DFT results

HSE06 on r²SCAN geometries predicts that an H atom (neighbours Zn at 1.55 Å (which has 2 O); nearest O at 2.74 and 2.77 Å) at an O vacancy holding one H (charge 0; as H on metal; the missing O was bonded to 1 In, 1 Ga and 1 Zn; nearest metals Zn at 2.1 Å, Ga at 2.2 Å, In at 2.3 Å, Zn at 2.8 Å and In at 3.0 Å) in amorphous InGaZnO4 of low density (5.24 g/cm³) (remark: a learned potential made the glass; this form is never the stable one in HSE06) has a net s spin on the atom (in its PAW sphere) of 0.014 electrons.